DFT results

Calculations on ordered Hf0.25Ti0.75Si (Pm, #6) ((001)-plane biaxial strain: +1%) with DFT (PBEsol) yield a D(E) averaged from about 0.2 eV below to about 0.2 eV above EF of 0.292 states/eV per atom, a strain energy of 2.396 meV/atom and an average in-plane stress (tensile positive) of 2.853 GPa.

With SevenNet-0 (machine-learned potential), we obtain for Nb2HfN3 (Immm, #71) a heat of formation of -1.24 eV atom⁻¹.

With LDA+U, we obtain for BFO (BiFeO3) (R3c, #161) (AFM, alternating (0001) planes) (remark: doubtful: it includes the strain energy of another functional's geometry) an energy relative to the ferromagnetically initialized state of -297.0 meV per Fe atom.

Calculations on SnFe2BaO6 (R3, #146) with SCAN yield a magnetic moment per atom of 0.00 μ_B/atom.

With DFT (PBEsol), we obtain for Co2Mo (Fd-3m, #227) a D(E) averaged from about 0.2 eV below to about 0.2 eV above EF of 1.654 states/eV per atom, a spin polarization P close to the Fermi level of -20.66 % and a maximum local spin moment of 0.595 Bohr magnetons.

With DFT (PBE), we obtain for a sheet of InBr a computed smallest direct gap of 2.436 eV.

Calculations on 1T-tin(IV) selenide (uniaxial strain ε = +1.5% along [11-20]) with PET-OMat-S+D3(BJ) (machine-learned potential) yield a wavenumber of the lowest-lying optical phonon at the Brillouin zone centre (negative if imaginary) of 124.7 1/cm.

With DFT (PBE), we obtain for ordered Ga0.5Al1.5O3 (Cm, #8) an electron effective mass of 0.35 m_e.